First-principles data

- layered hexagonal phase of AlN with a scandium cation fraction of 33.3%, constrained to stay flat, zero pressure, one Al32Sc16N48 SQS: HSE06 on r²SCAN+rVV10 geometries (remark: this method missed its lab check) computed bandgap energy (counting any defect levels) 2.72 eV
- Hf(NH)Br2* → HfBr2* + NH* on Hf/N-terminated HfN(100): harmonic transition-state theory on r²SCAN+rVV10//rev-vdW-DF2 (remark: the same calculation in rev-vdW-DF2 missed its lab check on barriers; the program warned about an electronic state) log10 of the rate constant of the forward reaction in s⁻¹ at 200 °C -9.3, log10 of the rate constant of the forward reaction in s⁻¹ at 300 °C -5.4, log10 of the rate constant of the forward reaction in s⁻¹ at 400 °C -2.6, base-10 logarithm of the per-site reverse rate constant in s⁻¹ at 300 °C and unit coverages 6.9
- gaseous Ti(NH2)2(NMe2)⁻, singlet, anion of: diamido(dimethylamido)titanium: B2GP-PLYP-D3(BJ)//ωB97X-D3(BJ) (remark: a ground state's spin is unsure; the ion is at best metastable) triplet energy relative to the singlet (without ZPE) -0.08 eV
- InCl3 on an initially clean (110) surface of NiAl, molecularly adsorbed at 1.08 per nm²: r²SCAN+rVV10 (remark: this method missed its lab check; counts from the monomer, though the vapour can be largely dimers) binding energy to the surface (negative if bound) -2.58 eV
- bixbyite In2O3 [Ia-3], Cu on In's site, S6-symmetric In site, neutral, 2 unpaired electrons: r²SCAN + T-matrix and Boltzmann transport (remark: this method missed its lab check; leaves out scattering by the defect's spin or reorientation) κph (T = 300 K, n_def = 1 × 10¹⁷ cm⁻³) 13.4 W m⁻¹ K⁻¹, phonon thermal conductivity at room temperature and a defect density of 1 × 10¹⁸ cm⁻³ 13.4 W m⁻¹ K⁻¹, κL at room temperature with 1 × 10¹⁹ defects/cm³ 13.4 W m⁻¹ K⁻¹, lattice heat conductivity for 1 × 10²⁰ defects per cubic centimetre at room temperature 12.8 W m⁻¹ K⁻¹, phonon thermal conductivity at room temperature and a defect density of 1 × 10²¹ cm⁻³ 10.3 W m⁻¹ K⁻¹
- B-niobia [C2/c], point defect Ru_Nb, chemical potentials referenced to the elemental phases: DFT-HSE06 (remark: a hybrid suits this metal reservoir poorly; not checked against measurements) formation energy in the -1 charge state with the Fermi level at the valence band maximum 9.43 eV, formation energy in the -2 charge state with the Fermi level at the valence band maximum 12.37 eV, formation energy in the -3 charge state with the Fermi level at the valence band maximum 15.99 eV
- T-phase (P42/nmc) ZrO2 (001) film with 6 layers of metal ions and vacuum on both sides, Miller indices referred to a 3.6 × 3.6 × 5.2 Å cell, clean surface: one-shot HSE06 on r²SCAN+rVV10 orbitals and geometries (remark: not checked against measurements; the k-mesh can miss a band edge) electron affinity from the bulk CBM, averaged over both surfaces 3.04 eV
- dangling bond on Si back-bonded to one Ge, one O and one Si near the interface between SiO2 and Si0.5Ge0.5(001) strained to the Si lattice, 0.7 Å into the Si0.5Ge0.5 from interface 2, total charge +1, reaction: Si-H → bare Si + H in a nearby bond: HISS (remark: one path at one site in one model; the products have a lower arrangement; the same calculation in HSE06 missed its lab check) energy of the final state relative to the neutral passivated site alone and a hole at the valence edge of Si0.5Ge0.5 2.43 eV
- gaseous CH3CF2CH3, name: 2,2-difluoropropane: ωB97X-D3(BJ) length of the C–H bond 1.091 Å, length of the C-C bond 1.510 Å, length of the C–F bond 1.378 Å
- 3C-SiC [F-43m], Br on C's site, charge +3, no free-carrier scattering: r²SCAN + T-matrix and Boltzmann transport (remark: this method missed its lab check on dopants that give free carriers; the defect's scattering is probably a little low; may not be converged in the phonon mesh) defect concentration for a 10% reduction in lattice thermal conductivity at room temperature 2.2e+18 per cm³, defect concentration for a 50% reduction in lattice thermal conductivity at room temperature 5.2e+19 per cm³
- bare C54-phase TiSi2(001), Cl atom (bonded to Si, and to Ti of the surface; one of 2 alike) of intact adsorbed SiCl4, adsorbate coverage of 0.64 per nm²: r²SCAN+rVV10 (remark: the thin slab distorts; the surface is metastable, as it has a lower form; at best metastable, as a reacted form is lower) interatomic distance between bonded Cl and Si atoms 2.06 Å, Cl–Ti bond length to the surface 2.81 Å, height along the surface normal, measured from the adsorbate-free slab's topmost heavy atom 2.7 Å
- h-BN [P63/mmc], C on N's site: DFT-HSE06 (remark: not checked against measurements) E_ZPL (electron capture, initial charge 0) 3.03 eV, Franck-Condon shift dFC for capture of an electron by a center of charge 0 0.42 eV, mean phonon energy Eph for capture of an electron by the 0 charge state 164 meV, lower bound on the Huang–Rhys factor S for electron capture in charge state 0 2.6, classical barrier for electron capture by multiphonon emission at a center of charge 0 4.01 eV, PL peak position for radiative electron capture by the 0 charge state 2.61 eV
- an isolated pair of neutral H and Pb atoms, lowest electronic state found, head-on collision, by centre-of-mass energy: scalar-relativistic LDA (remark: not checked against measurements) r_min(E = 300 eV) 0.3869 Å, r_min(E = 1000 eV) 0.2305 Å, r_min(E = 3000 eV) 0.1341 Å
- amorphous In-Ga oxide (In:Ga = 1:1), In atom (neighbours O at 2.05, 2.14, 2.16, 2.19, 2.22 and 2.24 Å; nearest metal Ga at 2.91 Å; 3.42 Å from the defect) at an O vacancy (charge +2; the missing O was bonded to 1 In and 2 Ga; nearest metals Ga at 1.8 Å, In at 2.3 Å, Ga at 2.7 Å, Ga at 2.8 Å and In at 3.2 Å): r²SCAN ΔSCF (remark: not checked against measurements; a learned potential made the glass; includes a lasting rearrangement of the glass; without the cell's charged background, about 0.2 eV higher per unit of positive charge) EB(In 3d) − ⟨EB(In 3d, defect-free film)⟩ -0.64 eV
- rhodium thermal ALD on the Rh(211) surface by alternating Rh(CH2CHCH2)3 and O2 pulses, doses: 10 Pa for 2 s then 100 Pa for 10 s, with 5 s purges: a mean-field microkinetic model on optB88-vdW//rev-vdW-DF2 (worse than guessing on published processes) (remark: this model missed its lab check; every site acts as a step edge in the model; the precursor already loosens a ligand as it lands; the model has no sink for the precursor's carbon, so any that stays limits growth; saturation is unsure, as dense layers rebuild the surface; self-limited growth) net per-cycle Rh growth at 300 °C 2.1 atoms/nm², net per-cycle Rh growth at 400 °C 2.1 atoms/nm²
- formation of CuOCl and N2 from CuCl and N2O by gas-phase O-atom transfer: PW6B95-D3(BJ)//ωB97X-D3(BJ) (remark: the same calculation in ωB97M-V missed its lab check on activation energies) enthalpy of the activated complex at 298 K relative to the separated-reactant asymptote (triplet route, elementary step 2 of 2) 147.1 kJ mol⁻¹
- a-InGaZnO4 (cooling rate 3 K/ps), O atom (bonded to 1 In, 1 Ga and 1 Zn; 3.06 Å from the defect) at interstitial H (charge -1; as a hydroxyl; nearest metals Zn at 2.3 Å, Ga at 2.3 Å, In at 2.5 Å, Ga at 2.8 Å and In at 2.8 Å): DFT-r2SCAN (remark: not checked against measurements; a learned potential made the glass; it may ionize in a larger cell; metals trap two of the electrons, and in HSE06 such forms are almost never as stable as charge +1; without the cell's charged background, about 0.2 eV higher per unit of positive charge; with the core hole its sign may differ) initial-state contribution to the O 1s binding energy shift from the average over O atoms in the defect-free film -0.28 eV, initial-state ΔBE(O 1s) vs. the same atom without the defect -0.04 eV
- amorphous indium gallium zinc oxide with an atomic ratio of In:Ga:Zn = 2:1:3, O atom (neighbours Ga at 1.86 Å (which has 4 O), Zn at 2.02 Å (4 O), Zn at 2.04 Å (4 O), In at 2.20 Å (5 O)), pristine structure from quench run 2: DFT-r2SCAN (remark: not checked against measurements; a learned potential made the glass) initial-state contribution to the O 1s binding energy shift from the average over O atoms in the defect-free film 0.63 eV
- amorphous indium gallium zinc oxide with an atomic ratio of In:Ga:Zn = 3:1:2, O atom (bonded to 2 In and 1 Ga; 3.57 Å from the defect) at interstitial H (charge -1; as a hydroxyl; nearest metals Ga at 2.5 Å, In at 2.8 Å, Zn at 2.8 Å, Zn at 3.2 Å and Ga at 3.3 Å): DFT-r2SCAN (remark: not checked against measurements; a learned potential made the glass; it may ionize in a larger cell; metals trap two of the electrons, and in HSE06 such forms are almost never as stable as charge +1; without the cell's charged background, about 0.2 eV higher per unit of positive charge; with the core hole its sign may differ) initial-state contribution to the O 1s binding energy shift from the average over O atoms in the defect-free film 0.14 eV, initial-state ΔBE(O 1s) vs. the same atom without the defect 0.21 eV
- Re2SbO6 [C2/c], r2SCAN-relaxed structure, b < c < a: r²SCAN with spin–orbit coupling ρ0λ from the directionally averaged conductivity in the constant-mean-free-path approximation 31.0 ×10⁻¹⁶ Ω m²
- unsupported (010) nanosheet comprising 6 cationic layers of orthorhombic Pca21-Hf0.5Zr0.5O2, polar c axis, layer-by-layer Hf/Zr ordering, 4 adsorbed H2O per face per 27 Å² surface unit cell: r²SCAN+rVV10 (remark: not checked against measurements) effective coordination number in cation layer 1 from the surface, averaged over both faces 6.8, effective coordination number in cation layer 2 from the surface, averaged over both faces 6.8, effective coordination number in cation layer 3 from the surface, averaged over both faces 6.8
- AlMe2Cl adsorbed on GaN(10-10), with one F on each top Ga and one H on each top N, molecularly adsorbed at 1.01 per nm²: rev-vdW-DF2//r²SCAN+rVV10 (remark: not checked against measurements; at best metastable, as a reacted form is lower in r2SCAN+rVV10) adsorption energy relative to half a free dimethylaluminium chloride molecule, [AlMe2Cl]2 -0.51 eV
- bare Cu(111), reaction [C6H6N]* + HfCp2Cl2 → Cl* + [C6H6N]Hf(C5H5)2Cl (HfCp2Cl2 = dichlorobis(cyclopentadienyl)hafnium) at a full inhibitor layer of aniline (bound by aniline → C6H6N* + ½ H2; 5.4 per nm²), less one molecule per cell,, 1.48 nm² cell: rev-vdW-DF2//r²SCAN+rVV10 (remark: not checked against measurements; a surface atom is drawn up, over an unknown barrier; an inhibitor lifts off the surface, over an unknown barrier; an unconfirmed saddle) transition-state energy relative to the separated reactants 1.63 eV, activation energy Ea referenced to the adsorbed state 2.22 eV
- Mo(110) slab with a p(2×1) array of O adatoms in threefold-coordinated hollows (½ monolayer), surface Mo atom (bonded to O and 10 Mo, and to 2 O and Ru of the adsorbate; 1.0 Å below the adsorbate-free surface's top heavy atom) beside reacted RuO4 (split into O3Ru (on Mo) and O (on Mo)), adsorbate coverage of 0.89 per nm²: r²SCAN+rVV10 (remark: other products may be lower) interatomic distance between bonded Mo and O atoms 2.02 Å, minimum Mo–Mo bond length 2.61 Å, longest Mo–Mo bond 3.26 Å, shortest Mo(surface)–O(adsorbate) bond length 2.11 Å, maximum Mo–O bond distance to the adsorbate 2.12 Å, distance from surface Mo to the bonded Ru atom of the adsorbate 2.66 Å
- nickel monosilicide [Pnma], vacancy-assisted Ga migration, substitutional on the Si site, paired with a Si vacancy, b < a < c setting: optB86b-vdW on r²SCAN geometries (remark: not checked against measurements) vacancy–solute binding energy, positive for attraction -0.06 eV
- single Rh adatom on diamond(111), with one H on each top C atom: rev-vdW-DF2 (remark: the same calculation in r2SCAN+rVV10 missed its lab check on metal adatoms; it has partly or wholly broken a bond of the surface) adsorption energy referenced to the isolated gas-phase atom (negative if bound) -1.761 eV
- Au4 on θ-TaN(0001) terminated by a full NH layer in place of the next N, lowest-lying isomer found, unreacted with the support: r²SCAN+rVV10 (remark: this method missed its lab check; a larger cell may hold a lower, longer shape; the program warned about an electronic state; the slab's magnetism may be an artefact; an idealized termination) −E_form per atom of the adsorbed cluster, relative to isolated adatoms (positive = stable) 0.96 eV, detachment energy of one atom to an isolated adatom 1.25 eV, formation energy per atom relative to the bulk metal 1.54 eV, Eb = (E_slab + n E_atom − E_cluster/slab)/n 2.27 eV, fragmentation energy into adsorbed clusters of 2 and 2 atoms 1.29 eV
- wurtzite AlN doped with 50% Sc on the cation sites, with the dopants aligned in continuous columns along the c axis, fully relaxed Al24Sc24N48 supercell, single-domain: DFT-r2SCAN elastic stiffness C11 287 GPa, elastic stiffness C12 157 GPa, elastic stiffness C13 136 GPa, elastic stiffness C33 145 GPa, elastic stiffness C44 108 GPa
- MFM capacitor at V = 0 (film: Pca21 Hf0.5Zr0.5O2 (001), both electrodes: Mo (110)), 8 cation planes thick, ordered alloy, bcc Mo strained to fit the film, single domain, polarization counted from cubic fluorite, with Si in place of all the outermost cations at its top interface, polarized toward the top interface: r²SCAN+rVV10 (remark: not checked against measurements; an interface reacted) through-thickness electric field in the film (positive along P, negative against it) -3.8 MV/cm
- an O vacancy in amorphous In-Ga oxide (In:Ga = 3:1), 180-atom sample no. 8: DFT-r2SCAN (remark: a learned potential made the glass; not checked against measurements; the RPA puts such levels lower in energy; corrected for the glass's own relaxation) (+2/0) charge transition level below the conduction band minimum, between the most stable site of each charge state -0.68 eV
- Si(111) with one H bonded to every outermost Si atom, etch step (*Si)SiHCl2 + H(g) → *Si• + SiH2Cl2(g) (H• breaking the last Si-Si back bond), 1.15 nm² supercell: HSE06-D3(BJ)//r²SCAN+rVV10 with a CCSD(T) cluster correction (remark: this method missed its lab check on barriers; no saddle was found; semilocal DFT tends to lower or remove radicals' barriers) overall energy barrier, desorption included (largest energy rise from any state to any later state) 0.34 eV
- amorphous In-Zn oxide (In:Zn = 1:5), Zn atom (neighbours O at 1.89, 1.92 and 2.07 Å; H at 1.71 Å; nearest metal Zn at 2.69 Å; 1.71 Å from the defect) at interstitial H (charge 0; as H on metal; nearest metals Zn at 1.7 Å, Zn at 1.8 Å, Zn at 2.1 Å, Zn at 3.0 Å and Zn at 3.1 Å): HSE06 on r²SCAN geometries (remark: a learned potential made the glass; the structure isn't a minimum in HSE06; this form is never the stable one in HSE06) s-projected atomic spin population (PAW sphere) 0.001 electrons, p-orbital spin population in the atom's PAW sphere 0.026 electrons, atomic d spin population ρd within the PAW radius 0.032 electrons